{"compound": "amorphous InGaZnO4 of low density (5.24 g/cm³)", "system": "In atom (neighbours O at 2.03, 2.08, 2.09, 2.17 and 2.36 Å; nearest metal Zn at 3.03 Å; 2.63 Å from the defect) at interstitial H (charge +1; as a hydroxyl; nearest metals Ga at 2.3 Å, Zn at 2.5 Å, In at 2.6 Å, Ga at 2.8 Å and Zn at 3.4 Å)", "method": "LAK on r²SCAN geometries", "remark": "such values missed their lab check, which had only other elements; a learned potential made the glass; includes a lasting rearrangement of the glass", "quadrupole coupling C_Q of ¹¹⁵In [MHz]": 238, "field-gradient asymmetry η": 0.52}
{"compound": "theta-Al2O3", "space_group": "C2/m", "system": "vacancy of Al next to a vacancy of O, in its lowest form at each charge", "method": "r2SCAN", "remark": "the supercell may bias an open shell's anisotropy; not checked against measurements", "slope of the formation energy with tensile biaxial strain in the (001) plane (charge +1, Fermi level at the valence band top) [meV/%]": 96, "slope of the formation energy with tensile strain under uniaxial stress along [100] (charge +1, Fermi level at the valence band top) [meV/%]": 13}
{"compound": "surface reaction CH₃CH(CH₃)CH₃_ads → CH₃C(CH₃)CH₃_ads + H_ads on single-crystal Ru(0001)", "method": "optB88-vdW//rev-vdW-DF2", "remark": "not checked against measurements", "reaction energy (each species adsorbed separately) [eV]": 0.17}
{"compound": "low quartz (silica)", "system": "nitrogen-fluorine pair (N_O–Fᵢ), charge +1, spin 1/2, about C1 symmetry, nucleus: O with 2 Si at 1.58 to 1.64 Å, 2.63 Å from the atom with the most spin", "method": "r²SCAN on HSE06 geometries", "remark": "in a test radical the isotropic part was over 25% off the all-electron value", "isotropic ¹⁷O hyperfine coupling a [MHz]": -5.97, "axial ¹⁷O hyperfine coupling b (A∥ = a + 2b) [MHz]": -4.87}
{"compound": "copper dialuminide (CuAl₂)", "space_group": "I4/mcm", "system": "interstitial chlorine atom, in 1 bar HCl + 1 bar H₂, provided no compound precipitates", "method": "r2SCAN", "remark": "not checked against measurements", "log10 of the solubility in Cl atoms per host atom (100 °C)": -34.8, "log10 of the solubility in Cl atoms per host atom (400 °C)": -21.7, "log10 of the solubility in Cl atoms per host atom (800 °C)": -15.5}
{"compound": "Cl-covered Si(001)-2×1", "system": "reaction SiCl2(g) + Cl* → SiCl3* (insertion in a surface bond) at a surface Si atom, 2.36 nm² cell", "method": "RPBE//r²SCAN+rVV10", "remark": "not checked against measurements", "adsorption energy before reaction (negative if bound) [eV]": 0.15, "reaction energy (from the separated reactants to the product) [eV]": -0.27}
{"compound": "a free-standing (101) film of 8 cation layers cut from polar orthorhombic (Pca21) HfO2", "system": "polar axis c, with 4 H2O taken up on each face and 1 × (H⁺ taken off on the positive face and H⁺ added on the negative face) per 36 Å² cell", "method": "one-shot HSE06 on r²SCAN+rVV10 orbitals and geometries", "remark": "not checked against measurements; some molecules are loosely bound and turn easily; sensitive to the arrangement of H", "change in ionisation energy from the bare film (from the bulk band edge, mean of both faces) [eV]": -1.06}
{"compound": "copper (Cu)", "space_group": "Fm-3m", "system": "Al-Mn pair (Al on Cu's site and Mn on Cu's site), supercell size: 108 sites", "method": "r2SCAN", "Al-Mn distance (in the most stable configuration found) [Å]": 3.56}
{"compound": "solid W(C6H9)(C5H5)(CO)2 (C6H9 has SMILES C1=CCCC[CH-]1)", "system": "molecular crystal, SG P21/c, 4 f.u./primitive cell, hypothetical packing modeled on the Cr analog", "method": "rev-vdW-DF2", "mean W-C bond length [Å]": 2.263, "shortest intermolecular C-H contact [Å]": 2.59, "shortest intermolecular O-H contact [Å]": 2.38, "shortest intermolecular O-C contact [Å]": 3.13, "shortest intermolecular W-C contact [Å]": 4.28}
{"compound": "amorphous indium gallium zinc oxide with an atomic ratio of In:Ga:Zn = 1:3:2", "system": "In atom (bonded to 5 O; 3.68 Å from the defect) at interstitial H (charge -1; as H on metal; nearest metals Ga at 1.6 Å, Ga at 2.5 Å, Zn at 2.8 Å, Zn at 2.9 Å and Zn at 3.4 Å)", "method": "r2SCAN", "remark": "not checked against measurements; a learned potential made the glass; usually not the lowest form at this charge; includes a lasting rearrangement of the glass; without the cell's charged background, about 0.2 eV higher per unit of positive charge; with the core hole its sign may differ", "initial-state In 1s binding-energy shift (relative to its element's mean in the defect-free film) [eV]": 0.35, "initial-state In 1s binding-energy shift (relative to the same atom without the defect) [eV]": 0.12}
{"compound": "isolated Rh adatom at an Bi-alloyed B-type step edge on Rh(111) (Bi in alternate edge sites)", "method": "transition-state theory on RPBE with PBEsol's prefactor", "remark": "the same calculation in r2SCAN+rVV10 missed its lab check on barriers; the added element's arrangement is assumed; only a scale, as the barrier is under 3 kT", "rate per path of hopping on the terrace (400 °C) [s⁻¹]": 1.2e+11}
{"compound": "the reaction MoHOCl2* → MoOCl2* + H* on Mo(110)", "method": "r²SCAN+rVV10//rev-vdW-DF2", "remark": "this method puts whole depositions too far uphill; a pose with a barely broken bond is lower", "reaction energy (each species adsorbed separately) [eV]": -0.10}
{"compound": "gas-phase dissociation MoCl5(SMe)⁻ → MoCl5⁻ + SMe", "method": "ωB97M-V//ωB97X-D3(BJ)", "remark": "not checked against measurements; far from the other functionals", "dissociation energy at 0 K [eV]": 0.83}
{"compound": "hydroxylated anatase TiO₂(001) surface (4.7 terminal OH/nm²)", "system": "C atom (in C4H12N, which has no bond to the surface; bonded to 2 H and 2 C; one of 2 alike) of reacted BuNH2 (turned into C4H12N (with H from the slab, with no bond to the surface)), θ = 0.78 nm⁻²", "method": "r²SCAN+rVV10", "remark": "the real surface's full reconstruction is left out; other products may be lower", "bond length C-H [Å]": 1.10, "shortest bond length C-C [Å]": 1.52, "longest bond length C-C [Å]": 1.53, "height above the adsorbate-free surface's top heavy atom [Å]": 2.2}
{"compound": "the gas-phase reaction SiCl3(CH2CH2CH3) + Si(NH2)(OSiH3)3 → SiCl2(NH2)(CH2CH2CH3) + SiCl(OSiH3)3", "system": "second reactant: a molecular model of an amino group on oxide; surface modeled: silicon oxynitride", "method": "transition-state theory with Eckart tunneling on PW6B95-D3(BJ)//ωB97X-D3(BJ)", "remark": "not checked against measurements; another path may be far faster", "log10 of the rate constant in cm³ molecule⁻¹ s⁻¹ (100 °C, high-pressure limit)": -24.5, "log10 of the rate constant in cm³ molecule⁻¹ s⁻¹ (200 °C, high-pressure limit)": -23.3, "log10 of the rate constant in cm³ molecule⁻¹ s⁻¹ (300 °C, high-pressure limit)": -22.5, "log10 of the rate constant in cm³ molecule⁻¹ s⁻¹ (400 °C, high-pressure limit)": -21.9}